First-principles data

LAK on r2SCAN geometries predicts that a Ga atom (bonded to 4 O; 3.52 Å from the defect) at an O vacancy holding one H (charge +1; as H on metal; the missing O was bonded to 2 In and 2 Ga; nearest metals Ga at 1.9 Å, Ga at 2.4 Å, In at 2.4 Å, In at 2.8 Å and In at 3.4 Å) in amorphous In-Ga-Zn-O (In:Ga:Zn = 2:3:1) (remark: such values missed their lab check; a learned potential made the glass) has a ⁷¹Ga quadrupole coupling constant (C_Q) of -30.6 MHz.
r²SCAN predicts that a Ga atom (neighbours O at 1.83, 1.84 and 1.86 Å; nearest metal Ga at 3.11 Å; 2.56 Å from the defect) with the most spin in its sphere at an O vacancy holding one H (charge 0; as H on metal; the missing O was bonded to 3 Ga; nearest metals Ga at 1.6 Å, Ga at 2.2 Å, Ga at 2.6 Å, Ga at 2.8 Å and Ga at 3.1 Å) in amorphous indium gallium oxide with an atomic In:Ga ratio of 1:2 (remark: not checked against measurements; a learned potential made the glass; this method's Ga and In couplings were 30 to 70% too small in two measured radicals; the isotropic part lacks core polarization; this form is never the stable one in HSE06) has an A_iso(⁶⁹Ga) of 1412 MHz, a ⁶⁹Ga hyperfine tensor principal component with the smallest absolute value of 1355 MHz, a ⁶⁹Ga hyperfine tensor eigenvalue of second-largest magnitude of 1359 MHz and a ⁶⁹Ga HFC tensor principal value of greatest magnitude of 1522 MHz.
optB86b-vdW on r2SCAN geometries predicts that Ta on Nb's site in NbC (Fm-3m) (rich limits set by the pure elements or spontaneous vacancies, ignoring other compounds) (remark: not checked against measurements) has a defect formation energy of dissolved Ta, Nb-rich chemical potentials, bulk Ta reference of -1.30 eV and a defect formation energy of dissolved Ta, C-rich chemical potentials, bulk Ta reference of -1.43 eV.
r2SCAN+rVV10 gives the reaction N-H* + Zr(MeCp)2Me(OMe) → N-Zr(MeCp)2(OMe)* + CH4 (first ligand exchange) on β-Si3N4(0001) functionalized with 6.0 NH2 and 6.0 NH per square nanometer (cell area 1.50 nm²) (remark: this method missed its lab check on barriers) an activation energy from the adsorbed state of 1.59 eV, a saddle-point energy relative to the reactant asymptote of 0.79 eV, an E(TS) − E(adsorbed products) of 2.10 eV and an effective barrier with desorption included (largest climb from any state to a later one along the reaction path) of 1.59 eV.
r2SCAN on r2SCAN+rVV10 geometries predicts that a C atom (bonded to 3 H and O; one of 4 alike) of intact adsorbed Ti(OMe)4 on Si(100)-(2×1) with every dimer capped by one OH and one H, the OH groups aligned on one side of the row (coverage 0.85 × 10¹⁴ cm⁻²) (remark: the surface is metastable, as it has a lower form; at best metastable, as a reacted form is lower) has a Bader effective charge of carbon in the ground state of 0.55 e, a Bader charge of C with the core hole (hole charge included) of -0.56 e, an extra electrons in the adsorbate's Bader volumes with the core hole relative to the ground state (overestimate of charge transfer) of 0.08 and a full span of initial-state C 1s XPS shifts within the set of like atoms (highest − lowest) of 0.19 eV.
HSE06//r2SCAN+rVV10 predicts that the reaction HCl(g) → HCl(surface, split or whole) on GaN(10-10) with OH singly capping each uppermost Ga and H singly capping each uppermost N, at an adsorbed HCl loading of 1.0 per nm² (0.99 nm² supercell) (remark: not checked against measurements; a rebuilt layer, which a real surface needn't reach) has an average reaction energy from zero to this coverage of -1.26 eV.
r2SCAN+rVV10 predicts that a C atom (in C2H5S; bonded to 3 H and C) of reacted EtSH (split into C2H5S (on Hf) and H (on O)) on bare, unpassivated amorphous HfO2 (coverage 0.84 × 10¹⁴ cm⁻²) (remark: one small patch, and a learned potential made the glass; other products may be lower) has an interatomic distance between bonded C and H atoms of 1.09 Å, a C-C bond distance of 1.52 Å and a Δz above the uppermost heavy atom of the adsorbate-free surface of 2.9 Å.
RPBE gives an ordered alloy with Ni on 1 of 16 Cu sites in Cu (Fm-3m) (neutral Cu15Ni cell of symmetry Im-3m, in tension along [110], other stresses relaxed) a true axial stress σt under 1% tensile strain of 1.26 GPa, a true axial stress σt under 2.5% tensile strain of 2.71 GPa, a true axial stress σt under 5% tensile strain of 4.22 GPa, a true axial stress σt under 6.2% tensile strain of 4.56 GPa, a true axial stress σt under 6.9% tensile strain of 4.65 GPa and a true axial stress σt under 7.5% tensile strain of 4.75 GPa.